Simulation summary

* α-cristobalite SiO2(101) with 4.9 single silanols per nm², band of the C-H stretch of CH bonded to two C and O (one mode per cell) at the reacting site after the step O-HfCl3* + iPrOH → O-HfCl2(OiPr)* + HCl (earlier: HfCl4 binds at O-H and loses Cl as HCl), 1.6 nm² cell: rev-vdW-DF2 (remark: not checked against measurements; the product may have lower forms) infrared intensity per cell for polarization perpendicular to the surface 14 km/mol
* monoclinic HfO2 (space group P21/c), La on Hf's site next to a vacancy of O, charge -1, on the O site with 3 Hf at 2.04 to 2.14 Å, atom: Hf with 6 O at 2.08 to 2.34 Å, 2.0 Å from the defect: PBEsol ΔSCF on r2SCAN geometries (remark: such values missed their lab check, which had only other elements; the frozen core may make Hf's shifts 10 to 20% too large) E_B(Hf 4f) − E_B(Hf 4f, perfect crystal) -0.68 eV